Formula; System; Theory; Remark; Result
SiGe (F-43m) with S on 1.56% of the Ge sites (3.7×10²⁰ cm⁻³); ordered alloy, periodic array of neutral dopants, at the undoped r2SCAN lattice, site symmetry -43m, no spin-orbit coupling; TASK on r2SCAN geometries; "not checked against measurements; another form is close in energy, and other methods may prefer it; its carriers are neither clearly free nor bound"; energy of the L-point electron valley measured from the conduction-band edge, without doping 0.541 eV
AlSb (F-43m) with Ge on 3.12% of the Al sites (5.4×10²⁰ cm⁻³); periodic array of neutral dopants, at the undoped r2SCAN+rVV10 lattice, no spin-orbit coupling; LAK on r2SCAN geometries; not checked against measurements; "energy of the L-point electron valley measured from the conduction-band edge, without doping 0.216 eV; CBM-referenced Gamma-valley energy of the dopant-free host 0.705 eV; Γ-valley energy relative to the conduction band edge (doped minus undoped) -0.079 eV"
GaAs (F-43m) with F on 3.12% of the As sites (6.9×10²⁰ cm⁻³); periodic array of neutral dopants, at the undoped r2SCAN lattice, site symmetry mm2, no spin-orbit coupling; HSE06 on r2SCAN geometries; not checked against measurements; "energy of the L-point electron valley measured from the conduction-band edge, without doping 0.411 eV; shift of the L-point conduction band valley relative to E_C after doping -0.118 eV"
bulk GaAs (F-43m) in which Hg substitutes for 6.25% of the Ga (N_Hg = 1.4×10²¹ cm⁻³); non-SOC calculation, ordered array of neutral impurities, host at its undoped r2SCAN lattice constants; LAK on r2SCAN geometries; not checked against measurements; "energy of the L-point electron valley measured from the conduction-band edge, without doping 0.276 eV; shift of the L-point conduction band valley relative to E_C after doping 0.027 eV"
bulk ZnTe (F-43m) in which I substitutes for 6.25% of the Te (N_I = 1.1×10²¹ cm⁻³); periodic doping, neutral charge state, lattice vectors held at pristine r2SCAN+rVV10 values, SOC off; r2SCAN; not checked against measurements; "energy of the L-point electron valley measured from the conduction-band edge, without doping 0.355 eV; shift of the L-point conduction band valley relative to E_C after doping 0.025 eV"
SiGe:Mg (F-43m, N_Mg = 3.7×10²⁰ cm⁻³, 1.56% of Si sites); ordered alloy, neutral dopants in a periodic supercell, undoped r2SCAN lattice parameters, without SOC; LAK on r2SCAN geometries; "not checked against measurements; its carriers are neither clearly free nor bound"; "energy of the L-point electron valley measured from the conduction-band edge, without doping 0.451 eV; shift of the L-point conduction band valley relative to E_C after doping -0.006 eV"
bulk ZnTe (F-43m) in which Ga substitutes for 6.25% of the Zn (N_Ga = 1.1×10²¹ cm⁻³); periodic doping, neutral charge state, lattice vectors held at pristine r2SCAN+rVV10 values, SOC off; LAK on r2SCAN geometries; "not checked against measurements; its carriers are neither clearly free nor bound"; energy of the L-point electron valley measured from the conduction-band edge, without doping 0.256 eV